Computed values

Calculations on the zinc–zirconium neutral-atom pair in isolation (lowest potential curve found, separated-atom asymptote set to zero) with scalar-relativistic PBE0 (remark: not checked against measurements) yield an interaction energy (1.3 Å apart) of 36.39 eV, an interaction energy (1.4 Å apart) of 24.57 eV, an interaction energy (1.5 Å apart) of 16.71 eV, an interaction energy (1.6 Å apart) of 11.36 eV, an interaction energy (1.8 Å apart) of 5.106 eV and an interaction energy (2 Å apart) of 2.009 eV.
With DFT-r2SCAN, we obtain for N on O's site in hexagonal La2O3 [P-3m1] (on the 1a site with 6 La + 6 O neighbours at a mean 2.94 Å) (remark: this charge state isn't settled) a Bader charge of the N atom (defect charge +3) of -0.17 e, a Bader charge of the N atom (defect charge +2) of -0.60 e, a Bader charge of the N atom (defect charge 0) of -1.37 e and a Bader charge of the N atom (defect charge -1) of -1.82 e.
With r²SCAN+rVV10, we obtain for a free-standing HfO₂ slab (parent phase: monoclinic P21/c, orientation: (110), cation layers: 6) (pristine surface) (remark: not checked against measurements) a mean bond length of O bound to 2 cations (at the surface) of 1.98 Å, a mean Bader charge of O bound to 2 cations (at the surface) of -1.25 e, a mean bond length of O bound to 3 cations (at the surface) of 2.10 Å and a mean Bader charge of O bound to 3 cations (at the surface) of -1.31 e.
Calculations on an O atom (bonded to 1 In and 3 Zn; 3.61 Å from the defect) at interstitial H (charge -1; as a hydroxyl; nearest metals Zn at 2.2 Å, Zn at 2.7 Å, In at 2.7 Å, Zn at 2.7 Å and Zn at 2.8 Å) in amorphous In-Ga-Zn-O (In:Ga:Zn = 1:1:4) with HSE06 on r²SCAN geometries (remark: such values missed their lab check; a learned potential made the glass; it may ionize in a larger cell; metals trap two of the electrons, and in HSE06 such forms are almost never as stable as charge +1) yield a quadrupole coupling C_Q of ¹⁷O of 3.36 MHz.